First-principles data

DFT-r2SCAN predicts that Ga6LaCa5 [Cmmm] has a plasma energy ħω_p of 4.65 eV, a r.m.s. Fermi speed of 6.68 ×10⁵ m/s, a λ × ρ_0 of 15.9 ×10⁻¹⁶ Ω m², a plasma frequency along the direction where it is lowest of 4.09 eV, a max. plasma freq. of 5.03 eV and a ρ × λ (best axis) of 14.0 ×10⁻¹⁶ Ω m². DFT-r2SCAN gives In2Au8Cu3 [Cmmm] a ⟨q_Bader⟩(Cu) of 0.34 e, a ⟨q_Bader⟩(Au) of -0.34 e and a ⟨q_Bader⟩(In) of 0.85 e. DFT-r2SCAN gives AuPdBa5 [C2/c] a principal EFG component V_zz at the Pd site of -8.28 ×10²¹ V/m², an electric field gradient asymmetry η at the palladium nucleus of 0.18, a magnitude of e²qQ/h at the Pd site of 132 MHz and a highest zero-field quadrupole resonance frequency of the Pd nuclei of 39.4 MHz. r²SCAN+rVV10 predicts that Cd2At3Br [Pmm2] has a Cd–Br nearest-neighbor distance of 2.65 Å and a Cd–At nearest-neighbor distance of 2.87 Å. DFT-r2SCAN gives Au2AgMg2 [C2/m] a volume per atom of 18 A^3/atom. r²SCAN+rVV10 predicts that Sc4CaSb5 [Immm] has a density of states at the Fermi energy including spin-orbit interaction of 0.23 per eV per atom. r²SCAN+rVV10 shifted to the HSE06 gap predicts that Tm2PmCs3Te6 [C2/m] has a refractive index in the long-wavelength limit of 2.47, an ε_∞ of 6.11, a refractive index at 589 nm of 2.76, an optical birefringence (λ → ∞) of 0.112, a birefringence Δn at 589 nm of 0.209 and an absorption threshold for vertical transitions at α = 1 μm⁻¹ of 2.79 eV. DFT-r2SCAN predicts that Al4Au3RhLa2 [P-4m2] has a reflectance dip wavelength of 570 nm and a reflectance at the dip minimum of 50 %.